hexagonal La2O3 (P-3m1, no. 164), complex formed by an oxygen vacancy and a fluorine dopant on an oxygen site (VO–FO), charge -2, spin 3/2, on the O site with 6 La at a mean 2.73 Å and the O site with 4 La at a mean 2.39 Å, about Cs symmetry, nucleus: La with 6 O at 2.31 to 2.73 Å and 1 F at 2.96 Å, 3.83 Å from the atom with the most spin / DD-PBE0 on HSE06 geometries (remark: the ground state is unsure) / integrated spin magnetization in the atom's Voronoi volume 0.164 electrons
monoclinic HfO2 (P21/c), Lu on Hf's site next to Nb on Hf's site, charge +1, spin 1/2, about C1 symmetry, nucleus: Hf with 7 O at 2.06 to 2.18 Å, 2.16 Å from the atom with the most spin / PBEsol on HSE06 geometries / integrated spin magnetization in the atom's Voronoi volume -0.010 electrons
bixbyite Y2O3, yttrium–oxygen divacancy (VY–VO), charge -2, spin 1/2, on the Y site with 6 O at a mean 2.28 Å, about C1 symmetry, nucleus: Y with 5 O at 2.11 to 2.34 Å, 3.7 Å from the atom with the most spin / HSE06 / integrated spin magnetization in the atom's Voronoi volume 0.135 electrons / s contribution to the site's PAW-sphere spin magnetisation 0.006 electrons / p-orbital spin population in the atom's PAW sphere 0.025 electrons / d-projected spin magnetization within the atom's PAW sphere 0.033 electrons / f-electron spin density integrated over the atomic PAW sphere 0.003 electrons
4H-SiC (P63mc), Al on Si's site next to B on Si's site, 4H polytype, charge -1, spin 1/2, on the hexagonal site of Si and the quasi-cubic site of Si, about Cs symmetry, nucleus: C with 4 Si at 1.88 to 1.90 Å, 2.94 Å from the atom with the most spin, mean of 2 alike / r2SCAN on HSE06 geometries / integrated spin magnetization in the atom's Voronoi volume 0.048 electrons
diamond cubic Si (Fd-3m, no. 227), complex formed by the vanadium interstitial and a substitutional gold impurity, charge 0, spin 1, about C3v symmetry, nucleus: V with 9 Si at 2.46 to 2.75 Å and 1 Au at 2.58 Å, part of the defect and with the most spin / DD-PBE0 on HSE06 geometries / integrated spin magnetization in the atom's Voronoi volume 1.925 electrons
zincblende GaAs, complex formed by the hydrogen interstitial and a sulfur dopant on an arsenic site (H_i–S_As), charge +1, spin 1/2, about C3v symmetry, nucleus: Ga with 4 As at 2.44 to 2.45 Å, 5.86 Å from the atom with the most spin, mean of 3 alike / r2SCAN on HSE06 geometries (remark: this charge is never the stable one) / integrated spin magnetization in the atom's Voronoi volume 0.005 electrons
monoclinic ZrO2 (P21/c), Ti on Zr's site next to interstitial F, charge -2, spin 1/2, about C1 symmetry, nucleus: Zr with 7 O at 2.03 to 2.33 Å, 3.74 Å from the atom with the most spin / r2SCAN on HSE06 geometries / integrated spin magnetization in the atom's Voronoi volume 0.008 electrons
diamond (C), substitutional chromium impurity (CrC), charge -1, spin 1/2, about D2d symmetry, nucleus: Cr with 12 C at 1.78 to 2.57 Å, part of the defect and with the most spin / HSE06 / integrated spin magnetization in the atom's Voronoi volume 0.949 electrons / s contribution to the site's PAW-sphere spin magnetisation 0.043 electrons / p-orbital spin population in the atom's PAW sphere -0.003 electrons / d-projected spin magnetization within the atom's PAW sphere 0.970 electrons